{"formula": "UNCl", "sg": "P4/nmm", "xc": "DFT (r2SCAN)", "shear modulus [GPa]": 47, "Young's modulus [GPa]": 120}
{"formula": "RbVSe2", "sg": "Fddd", "case": "no spin", "xc": "r²SCAN+rVV10", "shear modulus [GPa]": 10.2, "Young's modulus [GPa]": 26.5}
{"formula": "BeMgO₂", "sg": "Pna2₁", "xc": "DFT (r2SCAN)", "shear modulus [GPa]": 81, "Young's modulus [GPa]": 209}
{"formula": "marcasite-type ruthenium diarsenide", "xc": "DFT (PBE)", "shear modulus [GPa]": 106.1, "Young's modulus [GPa]": 258}
{"formula": "Ca2Mg3Zn3Ge3", "sg": "P-62m", "xc": "DFT (r2SCAN)", "shear modulus [GPa]": 42.4, "Young's modulus [GPa]": 102}
{"formula": "C₂Cl₂MgTh₂", "sg": "R3̄m", "xc": "r²SCAN+rVV10", "shear modulus [GPa]": 21, "Young's modulus [GPa]": 54}